With r2SCAN meta-GGA, we obtain for SnCu₄Zr [F4̄3m] a V/N of 14.8 Å³/atom. With r2SCAN+rVV10, we obtain for ZrHgTe [P4/nmm] a formation energy of -0.57 eV atom⁻¹. With r2SCAN meta-GGA, we obtain for Pt₂MgLiSb₂ [P4̄m2] a V/N of 20.1 Å³/atom. Calculations on thallium tetrachloroaurate [C2/m] with HSE06 hybrid DFT yield a computed minimum vertical gap between the valence and conduction bands of 2.10 eV.